Computed values

Co at the Mo(110)/Ru(0001) coincidence interface (interfacial solute density of one atom per 1.05 nm², 15:16 surface cells in coincidence at 24.7°, ruthenium layer strained by 3% and 0.9%) was studied in r2SCAN meta-GGA (remark: not checked against measurements; an idealized interface, with no sites tried inside the Ru), where its free-surface segregation energy from a substitutional site in bulk Mo (negative if bound) (solute on the Mo fracture surface) equals -0.46 eV.

interfacial Ru in the Mo(110)/Ta-TaN(0001) coincidence interface (Ta-terminated TaN, WC structure type) (area per solute 1.05 nm², supercell with 15:14 surface cells, rotation angle 0.4°, in-plane strains in TaN of 1.4% and -0.7%) was studied in r2SCAN meta-GGA (remark: not checked against measurements; an idealized interface, with no sites tried inside the TaN; the host has moments that may be an artifact), where its free-surface segregation energy from a substitutional site in bulk Mo (negative if bound) (solute on the TaN fracture surface) equals -1.04 eV.